Simulation summary

the Cu(110) surface carrying 11.2 adsorbed chlorine atoms per nm², with no termination before adsorption (0.72 nm² cell) was studied in rev-vdW-DF2//r²SCAN+rVV10 (remark: a rebuilt layer, which a real surface needn't reach; r2SCAN+rVV10 missed its lab check on level shifts), where its electronic work function equals 6.11 eV and its work function change relative to the unmodified surface equals 1.38 eV.